Computed values

Q: What does GGA-PBEsol give for ScLu5N6 in C2/m?
A: The crystallographic density Dx is 10.95 g/cm3, the average nearest-neighbour interatomic distance is 2.314 Å, the a-axis lattice constant is 5.714 Å, the unit-cell parameter b is 9.897 Å, the unit-cell edge length c is 5.713 Å and the lattice parameter β (conventional cell) is 109.5 degrees.

Q: What does r²SCAN give for trigonal Fe8MnNi intermetallic in P3m1?
A: The crystallographic density Dx is 7.585 g/cm3, the average nearest-neighbour interatomic distance is 2.550 Å, the a-axis lattice constant is 2.563 Å, the unit-cell edge length c is 21.57 Å and the average distance from the Mn site to its 12 nearest neighbors is 2.580 Å.

Q: What does GGA-PBEsol give for DyCu2Pb in Fm-3m?
A: The crystallographic density Dx is 11.26 g/cm3, the average nearest-neighbour interatomic distance is 2.876 Å, the a-axis lattice constant is 6.642 Å and the average distance from the Cu site to its 8 nearest neighbors is 2.876 Å.

Task: estimate the r²SCAN result for hexagonal ytterbium palladium boride YbPd3B2 in P6/mmm.
Answer: crystallographic density Dx 10.46 g/cm3, average nearest-neighbour interatomic distance 2.391 Å, a-axis lattice constant 5.391 Å, unit-cell edge length c 3.240 Å and average distance from the Pd site to its 4 nearest neighbors 2.246 Å

Task: estimate the rev-vdW-DF2 result for NbMo3Se7Te in P3m1.
Answer: crystallographic density Dx 6.865 g/cm3, average nearest-neighbour interatomic distance 2.574 Å, a-axis lattice constant 3.370 Å, unit-cell edge length c 26.09 Å and average distance from the Nb site to its 6 nearest neighbors 2.591 Å

Q: What does HSE give for tetragonal barium cadmium oxide Ba4CdO5 in I4/m?
A: The crystallographic density Dx is 6.347 g/cm3, the average nearest-neighbour interatomic distance is 2.540 Å, the a-axis lattice constant is 8.437 Å, the unit-cell edge length c is 5.452 Å and the average distance from the Cd site to its 6 nearest neighbors is 2.545 Å.

Q: What does GGA-PBEsol give for FeCuGa2 in P4/mmm?
A: The crystallographic density Dx is 8.680 g/cm3, the average nearest-neighbour interatomic distance is 2.534 Å, the a-axis lattice constant is 3.947 Å, the unit-cell edge length c is 3.179 Å and the average distance from the Cu site to its 8 nearest neighbors is 2.534 Å.

Q: What does GGA-PBEsol give for orthorhombic calcium zinc telluride Ca2ZnTe3 in Immm?
A: The crystallographic density Dx is 5.111 g/cm3, the average nearest-neighbour interatomic distance is 2.968 Å, the a-axis lattice constant is 4.268 Å, the unit-cell parameter b is 6.206 Å, the unit-cell edge length c is 12.96 Å and the average distance from the Zn site to its 6 nearest neighbors is 2.950 Å.